* zinc-blende indium(III) phosphide, Ga replacing P, charge +3, spin 1/2, about Cs symmetry, nucleus: In with 4 P at 2.54 to 2.59 Å, 5.72 Å from the atom with the most spin, mean of 2 alike: DD-PBE0 on HSE06 geometries (remark: this charge is never the stable one; the isotropic part lacks core polarization) A_iso(¹¹⁵In) 53.3 MHz, axial hyperfine parameter b for indium-115 (with A∥ = a + 2b) 9.78 MHz